First-principles data

* InGaAs2O8 in P-1: HSE06 theoretical smallest direct gap 2.853 eV, hole mass (harmonic mean over directions) 1.445 m_e